Calculated properties

a Si dangling bond (backed by three O) near the interface of SiO2 on Si(001), 3.1 Å into the amorphous SiO2 from interface 1, total charge 0, reaction: Si• + HF → Si-F + H by HSE (remark: one path at one site in one model; the products have a lower arrangement; not checked against measurements) → energy of the final state with respect to the neutral dangling bond plus free HF -1.05 eV